First-principles data

O-precovered Ru(0001) (0.25 ML, hcp sites, 2×2), surface Ru atom (bonded to 9 Ru, and to N of the adsorbate; 1.2 Å below the adsorbate-free surface's top heavy atom; one of 2 alike) beside intact adsorbed 1,3-dimethylimidazol-2-ylidene, adsorbed at an areal density of 0.99/nm² / RPBE ΔSCF on r2SCAN+rVV10 geometries (remark: its lab check passed, but had no case like this; a bond of the surface opens) / Ru 3d5/2 core-level binding energy relative to E_F (calibrated against one experimental peak): 279.97 eV / E_B(Ru 3d5/2) − E_B(substrate Ru 3d5/2): -0.03 eV